First-principles data

compound & case & method & remark & stable charge across the gap of Si0.75Ge0.25 [e] \\
\hline
Si dangling bond (backed by three O) with added S near the interface of SiO2 on Si0.75Ge0.25(001) strained to Si & 3.6 Å into the amorphous SiO2 from interface 2 & DFT-r2SCAN & one site in one model; shallow levels aren't counted; a lower structure may be missing & -1 \\